| Formula | Space group | Theory | Reflectance (450 nm) [%] | Reflectance (550 nm) [%] | Reflectance (633 nm) [%] | Reflectance (650 nm) [%] |
|---|---|---|---|---|---|---|
| Cu4Sr3Ge4 | Immm, orthorhombic | r²SCAN | 36 | 46 | 48 | 49 |
| Ni2Mg2Ca | I4/mmm, tetragonal | r²SCAN | 65 | 63 | 64 | 64 |
| CoNbHf2 | P4/mmm, tetragonal | r²SCAN | 51 | 56 | 60 | 59 |
| Rh5NbSc2 | Pbam, orthorhombic | r²SCAN | 51 | 56 | 57 | 57 |
| Zr4C2Se | R-3m, rhombohedral | r²SCAN | 34 | 39 | 46 | 48 |
| Au2ZnSb | C2/m | r²SCAN | 72 | 77 | 78 | 79 |
| Pd4Sc3Ge4 | Immm, orthorhombic | r²SCAN | 49 | 51 | 51 | 51 |
| Pd2NiGa | Fm-3m | r²SCAN | 53 | 49 | 44 | 45 |
| Cu2AgSbSe4 | I-42m, tetragonal | r²SCAN | 36 | 31 | 30 | 29 |
| Nb5Sc | Cmmm, orthorhombic | r²SCAN | 52 | 54 | 61 | 63 |
| epsilon-SnAg3 | - | r²SCAN | 69 | 66 | 62 | 61 |
| Al5Co4Si | C2/m, monoclinic | r²SCAN | 29 | 46 | 53 | 55 |
| Sn2Zn2Au3 | C2/m, monoclinic | r²SCAN | 69 | 69 | 73 | 75 |
| Rh2PtZn3 | P-3m1 | r²SCAN | 51 | 55 | 54 | 54 |
| Ru5Y2SiB2 | P4/mbm, tetragonal | r²SCAN | 41 | 40 | 43 | 44 |
| MgTi3Rh4 | R-3m | r²SCAN | 51 | 47 | 46 | 46 |
| Zn2Ca2BaSi2 | R-3m, rhombohedral | r²SCAN | 51 | 46 | 41 | 39 |
| PbNi2Ho2 | Cmmm, orthorhombic | r²SCAN | 53 | 50 | 54 | 55 |
| Ni4La2LiSi3 | P-4m2, tetragonal | r²SCAN | 44 | 47 | 55 | 54 |
| Pt4Y3Si2 | C2/m, monoclinic | r²SCAN | 41 | 46 | 55 | 57 |
| CaCu6Sb4 | P-6 | r²SCAN | 53 | 56 | 55 | 56 |
| ZrPdPt4 | Cmcm | r²SCAN | 57 | 56 | 56 | 57 |
| ScCu2Si3 | C2/m | r²SCAN | 56 | 55 | 56 | 56 |
| WRh3Pt | P-1 | r²SCAN | 68 | 70 | 70 | 70 |